| Crystal | Symmetry | Method | Result |
|---|---|---|---|
| Ba2PrRuO6 | C2/m | r2SCAN | field gradient Vzz (Ba) -3.05 ×10²¹ V/m²; field gradient's asymmetry (Ba) 0.73; quadrupole coupling size (Ba) 17.4 MHz; highest NQR line (Ba) 9.44 MHz; field gradient Vzz (Ru) 0.32 ×10²¹ V/m²; field gradient's asymmetry (Ru) 0.15 |
| SrCa2YbSb2O | I4mm, no. 107 | r²SCAN+rVV10 | field gradient Vzz (Sr) 1.89 ×10²¹ V/m²; field gradient's asymmetry (Sr) 0.00; quadrupole coupling size (Sr) 14.0 MHz; highest NQR line (Sr) 2.33 MHz; field gradient Vzz (Ca) -4.16 ×10²¹ V/m²; field gradient's asymmetry (Ca) 0.19 |